adsorbate-free Co(0001) surface, ordered monolayer of the phosphonic acid C11H25O4P (R-PO(OH)2 → RPO3H* + ½ H2, R = 11-hydroxyundecyl), 3.17 molecules/nm², 1 per cell
functional: BEEF-vdW on rev-vdW-DF2 geometries
remark: not checked against measurements; uncertain by about 0.2 μB
change in slab spin moment due to the molecular overlayer (ferromagnetic state): 0.2 μB per molecule